Within ωB97X-D3(BJ), gaseous Ti(MeCp)F3 (name: trifluoro(methylcyclopentadienyl)titanium) is found to have a zero-point energy of 3.287 eV.
Within RPBE//r2SCAN+rVV10, the reaction O-HfBr3* + H → O-HfBr2* + HBr (ligand's removal by a hydrogen atom; following O-H* + HfBr4 → O-HfBr3* + HBr; the grafted Hf is bonded to one O and one OH of the surface) on α-cristobalite SiO2(101) with 4.9 single silanols per nm² (1.63 nm² cell) (remark: not checked against measurements; a lower path may exist) is found to have an activation barrier (from the adsorbed state) of 0.49 eV, a transition-state energy (relative to the separated reactants) of 0.55 eV, a reverse barrier (from the adsorbed products) of 0.21 eV and an overall barrier (largest rise from any state to a later one, desorption included) of 0.55 eV.
a freestanding Hf₀.₅Zr₀.₅O₂ membrane with (001) faces and 5 cation layers, derived from the centrosymmetric Pbcn polymorph (orientation given in the axes of a 5.0 × 5.7 × 5.2 Å cell, Hf planes alternating with Zr planes, both faces clean) was studied in r2SCAN+rVV10 (remark: not checked against measurements), where its mean bond length of O bound to 2 cations (at the surface) equals 1.97 Å, its mean Bader charge of O bound to 2 cations (at the surface) equals -1.26 e, its mean bond length of O bound to 3 cations (at the surface) equals 2.15 Å and its mean Bader charge of O bound to 3 cations (at the surface) equals -1.37 e.
the gas-phase dissociative ionization e⁻ + Ta(iPr)F4 → TaF4 + iPr⁺ + 2 e⁻ was studied in PBE0-D3(BJ)//ωB97X-D3(BJ) (remark: not checked against measurements), where its thermochemical threshold energy at 0 K equals 10.00 eV.